formula; system; method; remark; Fermi contact term a_iso for ⁶⁷Zn [MHz]; ⁶⁷Zn hyperfine principal value (smallest in magnitude) [MHz]; principal ⁶⁷Zn HFCC (middle in magnitude) [MHz]; principal value of A(⁶⁷Zn) with the largest magnitude [MHz]
a-InGaZnO4 (low density, 5.53 g/cc); "Zn atom (neighbours O at 1.94 and 1.97 Å; H at 1.64 Å; nearest metal Zn at 2.45 Å; 1.45 Å from the defect) at an O vacancy holding one H (charge 0; as H on metal; the missing O was bonded to 1 In and 2 Zn; nearest metals Zn at 1.5 Å, Zn at 2.2 Å, In at 2.3 Å, Ga at 3.0 Å and Zn at 3.4 Å)"; HSE06 on r2SCAN geometries; "not checked against measurements; a learned potential made the glass; it may ionize in a larger cell; the isotropic part lacks core polarization; this form is never the stable one in HSE06"; 160; 146; 150; 183
amorphous GaZnO_x (Ga/Zn = 1/1); "Zn atom (neighbours O at 1.94, 2.02, 2.18 and 2.22 Å; nearest metal Zn at 2.78 Å; 3.61 Å from the defect) at an O vacancy holding one H (charge 0; as H on metal; the missing O was bonded to 1 Ga and 3 Zn; nearest metals Zn at 1.7 Å, Zn at 2.0 Å, Ga at 2.2 Å, Zn at 2.7 Å and Zn at 3.0 Å)"; LAK on r2SCAN geometries; "not checked against measurements; a learned potential made the glass; it may ionize in a larger cell; the isotropic part lacks core polarization; this form is never the stable one in HSE06"; 300; 290; 293; 316
In-Ga-Zn oxide (amorphous, 2:1:3 metal atomic ratio); "Zn atom (neighbours O at 1.95 and 2.05 Å; nearest metal Zn at 2.89 Å; 1.87 Å from the defect) with the most spin in its sphere at an O vacancy holding one H (charge 0; as H on metal; the missing O was bonded to 1 In and 2 Zn; nearest metals Zn at 1.9 Å, In at 2.2 Å, Zn at 2.2 Å, In at 2.8 Å and Zn at 3.1 Å)"; r2SCAN meta-GGA; "not checked against measurements; a learned potential made the glass; it may ionize in a larger cell; the isotropic part lacks core polarization; this form is never the stable one in HSE06"; 765; 756; 757; 782
amorphous GaZnO_x (Ga/Zn = 1/5); "Zn atom (neighbours O at 1.89, 1.96 and 2.09 Å; H at 1.69 Å; nearest metal Zn at 2.71 Å; 1.69 Å from the defect) at an O vacancy holding one H (charge 0; as H on metal; the missing O was bonded to 1 Ga and 2 Zn; nearest metals Ga at 1.8 Å, Zn at 1.9 Å, Zn at 1.9 Å, Zn at 3.2 Å and Zn at 3.3 Å)"; r2SCAN meta-GGA; "not checked against measurements; a learned potential made the glass; it may ionize in a larger cell; the isotropic part lacks core polarization; this form is never the stable one in HSE06"; 8.5; 5.2; 7.6; 12.6